Computed values

With r2SCAN+rVV10, we obtain for SiP2O7 (space group P63/m) a ΔH_f of -2.5 eV per atom.